r²SCAN gives CuTiMoS$_4$ (space group No. 74) a magnetic moment of 0.0 μ_B/atom.

r²SCAN predicts that Mn$_3$InAl$_5$ (space group No. 129) has a maximum local magnetic moment of 3.58 Bohr magnetons, a saturation magnetic polarisation J$_s$ of 0.31 T, a magnitude of the spin polarisation P at the Fermi energy of 29 % and an E(lowest non-FM order) − E(FM) of -69 meV per magnetic atom.